Calculated properties

Cd2ZnBiSb (space group R3m, rhombohedral) was studied in r2SCAN+D4, where its enthalpy of formation equals 0.03 eV per atom.